PET-MAD-S 1.6 (machine-learned potential) gives La2Pt4Ga3Al3 [P6/mmm, no. 191] a bulk modulus of 107 GPa.